| Compound | Symmetry | System | Method | Remark | Directional harmonic mean hole mass ⟨1/m_h*⟩⁻¹ [m₀] |
|---|---|---|---|---|---|
| tetragonal TiZrBa2O6 | P4/mmm, tetragonal | 1 + 1 superlattice | DFT-LDA | doubtful | 1.182 |